r²SCAN run on Sc2Ti (space group C2/m) finished: electronic density of states at the Fermi level N(EF) = 0.65 per eV per atom
r²SCAN run on Cu6Zn2Ge (space group P-1, #2) finished: electronic density of states at the Fermi level N(EF) = 0.26 per eV per atom
r²SCAN run on Ag2Ga3 (space group P-3m1, #164) finished: electronic density of states at the Fermi level N(EF) = 0.33 per eV per atom
r²SCAN run on Mg2ZnSn (space group P4/mmm) finished: electronic density of states at the Fermi level N(EF) = 0.31 per eV per atom
r²SCAN run on Sc8InGa2 (space group Immm) finished: electronic density of states at the Fermi level N(EF) = 0.58 per eV per atom
r²SCAN run on ScTi2Ni9 (space group P4/mmm, #123) finished: electronic density of states at the Fermi level N(EF) = 0.44 per eV per atom
r²SCAN run on MgRhPtIn (space group F-43m, #216) finished: electronic density of states at the Fermi level N(EF) = 0.62 per eV per atom
r²SCAN run on Eu3MnAlS7 (space group P6_3, #173) finished: electronic density of states at the Fermi level N(EF) = 1.00 per eV per atom
r²SCAN run on NiRuZnSn (space group F-43m) finished: electronic density of states at the Fermi level N(EF) = 0.46 per eV per atom
r²SCAN run on Rh2InSi2 (space group I4/mmm) finished: electronic density of states at the Fermi level N(EF) = 0.26 per eV per atom
r²SCAN run on Ti5FeRu4 (space group P4/mmm, #123) finished: electronic density of states at the Fermi level N(EF) = 0.26 per eV per atom
r²SCAN run on CuAu6Sn (space group P4/mmm, #123) finished: electronic density of states at the Fermi level N(EF) = 0.34 per eV per atom